Computed values

[r²SCAN+rVV10] WPtTe4 [P2/m] (remark: doubtful: the average over energy may be far from the value at the Fermi level itself, and can even change the other way): DOS within ~0.2 eV of EF = 0.560 states/eV per atom
[PBEsol] Ag2SbGaSe4 [Aem2] (remark: doubtful): average electron effective mass = 0.47 m_e